Calculated properties

BaMgAl3 (space group I-4m2, #119), -1% uniaxial strain along [100] by SevenNet-l3i5 (machine-learned potential) (remark: without LO-TO splitting) → highest zone-center phonon frequency 270 cm⁻¹
LaRu2Si2B (space group P4/mmm, #123) by PET-OMat-S (machine-learned potential) (remark: without LO-TO splitting) → highest zone-center phonon frequency 568 cm⁻¹
ordered AgSn0.5Ge0.5Br3 (space group R3, #146), -4.5% uniaxial strain along [0001], other dimensions held by PBEsol (remark: without LO-TO splitting) → highest zone-center phonon frequency 158 cm⁻¹
CaLaPdCu (space group F-43m) by MACE-MPA-0 (machine-learned potential) (remark: without LO-TO splitting) → highest zone-center phonon frequency 154 cm⁻¹
ordered Mg0.4Hg0.6Se0.6Te0.4 (space group R3m, #160) by N12 (remark: without LO-TO splitting) → highest zone-center phonon frequency 311 cm⁻¹
HfSiS4 (space group I4_1/amd, #141) by r²SCAN (remark: without LO-TO splitting) → highest zone-center phonon frequency 586 cm⁻¹
Pb5S2Se2Te (space group R3m), -1% uniaxial strain along [0001] by MACE-MPA-0 (machine-learned potential) (remark: without LO-TO splitting) → highest zone-center phonon frequency 231 cm⁻¹
Ca2SbF (space group Pmmn, #59) by PET-MAD-S 1.6 (machine-learned potential) (remark: without LO-TO splitting) → highest zone-center phonon frequency 297 cm⁻¹
Ni2AuSn2 (space group P3m1, #156), at 6 GPa by PBEsol (remark: without LO-TO splitting) → highest zone-center phonon frequency 261 cm⁻¹
Li6S2Se (space group I4/mmm, #139) by PBEsol (remark: without LO-TO splitting) → highest zone-center phonon frequency 478 cm⁻¹
PtSe2I6 (space group P-1), on the lattice of PtSe2Br6 by PET-OMat-S+D3(BJ) (machine-learned potential) (remark: without LO-TO splitting) → highest zone-center phonon frequency 228 cm⁻¹
Sr2ZrO3F2 (space group P4/nmm, #129), on the lattice of Sr2TiO3F2 by PBEsol (remark: without LO-TO splitting) → highest zone-center phonon frequency 791 cm⁻¹
PdAl6Ge2 (space group P-62m, #189) by PBEsol (remark: without LO-TO splitting) → highest zone-center phonon frequency 318 cm⁻¹
Mn4CP (space group I422, #97) by PBEsol (remark: without LO-TO splitting) → highest zone-center phonon frequency 514 cm⁻¹
MgScIrSn (space group F-43m, #216) by PBEsol (remark: without LO-TO splitting) → highest zone-center phonon frequency 304 cm⁻¹
CaAl2Si2-type BaCd2As2 (space group P-3m1, #164), at 2 GPa by PBEsol (remark: without LO-TO splitting) → highest zone-center phonon frequency 176 cm⁻¹